transition-state theory on r2SCAN+rVV10 (no better than guessing on published processes) run on bare Ru(0001) versus aminated monoclinic HfO2(001), with 3.8 bridging NH2 and 3.8 bridging OH per nm², initial uptake of tricarbonyl(trimethylenemethane)ruthenium with no inhibitor, precursor at 10 Pa (remark: this method missed its lab check on sticking probabilities; first steps on ideal surfaces, not a film's selectivity; the slab has a lower form; this approach missed its lab check on selectivity; uptake on Ru(0001) may be too high; uptake on nitrided HfO2 may be too low) finished: log10 of the uptake rate on Ru(0001) over that on nitrided HfO2 (350 °C) = 12.3